Task: estimate the HSE06 with spin–orbit coupling result for electrons in CsAg3Se2 [C2/m].
Answer: Seebeck coefficient α for a doping density of 1e+18/cm³ at 600 K -396 μV K⁻¹, Seebeck coefficient α for a doping density of 1e+19/cm³ at 600 K -208 μV K⁻¹ and Seebeck coefficient α for a doping density of 1e+20/cm³ at 600 K -72 μV K⁻¹